Calculated properties

HSE06 predicts that B on C's site next to P on C's site in 4H-SiC (P63mc) (4H polytype, charge +1, spin 1/2, on the quasi-cubic site of C and the quasi-cubic site of C, about C1 symmetry, nucleus: P with 4 Si at 2.15 to 2.17 Å, part of the defect, 3.02 Å from the atom with the most spin) has a local spin population from Voronoi analysis of 0.085 electrons, a s-orbital spin population in the atom's PAW sphere of 0.005 electrons, a PAW-sphere p spin population of the atom of 0.056 electrons and a Nd↑ − Nd↓ in the atom's PAW sphere of 0.003 electrons. DD-PBE0 on HSE06 geometries gives the Nb_Hf–Zr_Hf complex in monoclinic HfO₂ (charge 0, spin 1/2, about C1 symmetry, nucleus: Hf with 7 O at 2.05 to 2.24 Å, 3.39 Å from the atom with the most spin) a local spin population from Voronoi analysis of 0.005 electrons.